Calculated properties

1. a-InGaZnO₄ (cooling rate 3 K/ps), In atom (bonded to 6 O at 2.07 to 2.29 Å), non-defective cell, melt-quench realization 3: LAK on r²SCAN geometries (remark: such values missed their lab check, which had only other elements; a learned potential made the glass) quadrupole coupling C_Q of ¹¹⁵In 198 MHz